First-principles data

At the SCAN+rVV10 level, FeCr2S4 (C2/m) shows an electronic DOS in a window of about ±0.2 eV centered on the Fermi energy of 0.532 states/eV per atom.

According to DFT (r2SCAN), the (010) facet of CrNiP (Pnma) (7.0 Å film) (remark: not the ground state) has an electron work function of 4.6 eV.

At the DFT (r2SCAN) level, Se_S (site 1 of 2) in KS (P-62m) (1 in 18) shows a calculated width of the largest electronic gap close to E_F of 1.734 eV and a calculated energy gap between occupied and unoccupied states of 1.734 eV.

According to DFT (r2SCAN), the (010) facet of SrCaAuZn (Amm2) (6.5 Å film) has an electron work function of 3.2 eV.

According to BEEF-vdW, RuCoNi2 (P-6m2) (remark: doubtful: it includes the strain energy of another functional's geometry) has an E_f of 0.1 eV atom⁻¹.

At the HSE12 level, the (010) facet of Sc3InN4 (Pmmn) (11.3 Å film) shows an electron affinity of 2.4 eV.

At the HISS level, the (100) facet of RbLiBr2 (P4/nmm) (10.0 Å film) (remark: doubtful: it includes the strain energy of another functional's geometry) shows a surface energy γ of 0.1 J m⁻².

According to r2SCAN+rVV10, neutral Va_Ni in Hf2NiSi3 (Fmmm) (36-atom cell, from the pure elements) has a ΔE_f of 1.3 eV.

At the DFT (r2SCAN) level, neutral Va_Ca (site 1 of 3) in Ca5MnSe6 (C2/m) (36-atom cell) shows a M_tot per cell of 13 Bohr magnetons and a max. atomic spin moment m_s of 4.458 Bohr magnetons.

At the PET-OMat-S (machine-learned potential) level, Ti6Cu4InPb5 (Amm2) shows an E_f of 0.1 eV atom⁻¹.

According to hybrid DFT (HSE06), neutral Va_In (next to 12 Cu, 3 In and 1 Mg) in MgCu8In3 (P3m1) (36-atom cell, from the pure elements) (remark: doubtful: it includes the strain energy of another functional's geometry) has a ΔE_f of 1.4 eV.

At the HISS level, the (110) facet of Ir3Rh5 (P4/mmm) (3.8 Å film) shows an electron work function of 5.4 eV.

According to hybrid DFT (HSE06), the (001) surface of BaH4O2Br2 (C2/c) (11.4 Å film) has a calculated E_g^dir of 5.579 eV.

According to PET-OMat-S (machine-learned potential), neutral Va_C in Ti3GaC (Pm-3m) (40-atom cell, from the pure elements) has a ΔE_f of 2.2 eV.

At the DFT (r2SCAN) level, Ge substituting for Pt in Pt3In2 (P63/mmc) (1 in 24) shows an energy of substitution of 1.4 eV.

According to DFT (PBEsol), Au3Cu (I4/mmm) (remark: doubtful) has an electronic DOS in a window of about ±0.2 eV centered on the Fermi energy of 0.255 states/eV per atom.

At the r2SCAN+rVV10 level, As_Si in Sr3SiO (Pnma) (1 in 8) (remark: doubtful: it includes the strain energy of another functional's geometry) shows an energy of substitution of -1.4 eV.

At the DFT (PBEsol) level, neutral Cu_Si in CaCu6Si2 (P4/mmm) (36-atom cell) shows an electronic DOS in a window of about ±0.4 eV centered on the Fermi energy of 0.349 states/eV per atom.

According to EAM (force field), Fe3Co6Ni4Pd2 (Cm) has a Voigt–Reuss–Hill shear modulus of 52.74 GPa, a Hill-averaged Young's modulus of 142.4 GPa, an ω_max(Γ) of the simulation cell of 280.0 cm^-1, a Poisson's ratio (Hill) of 0.349, a polycrystalline longitudinal sound velocity of 4.997 km/s and an aggregate shear-wave velocity V_S of 2.403 km/s.

According to hybrid DFT (HSE06), the (11-20) facet of BaPdAgZn (R3m) (6.7 Å film) has a calculated energy gap of 0.0 eV.

According to DFT (PBEsol), I_Se (next to 1 Rh and 2 Sb) in a sheet of RhSbSe4 (1 in 24) has an electron work function of 4.9 eV.

According to DFT (r2SCAN), neutral Va_Co in ZrCo3Ni3Ge6 (P31m) (39-atom cell) has an electronic DOS in a window of about ±0.4 eV centered on the Fermi energy of 0.614 states/eV per atom.

At the hybrid DFT (HSE06) level, neutral B_i in CaTl3 (Pm-3m) (32-atom cell, Ca-rich) (remark: doubtful: it includes the strain energy of another functional's geometry) shows a ΔE_f of 2.5 eV.

At the r2SCAN+SOC level, the (11-20) facet of HfZrCN (P3m1) (8.0 Å film) shows an electron work function of 3.5 eV.